{"formula": "Hf2PdNiSi4", "sg": "Pm", "xc": "PET-OMat-S (machine-learned potential)", "lowest ω_opt(Γ) (< 0 if imaginary) [cm^-1]": 42.03}
{"formula": "Al7P6Sb", "sg": "Cm, monoclinic", "case": "uniaxially strained by +1.5% along [010]", "xc": "BEEF-vdW", "mh* (harmonic average over directions) [m0]": 0.385}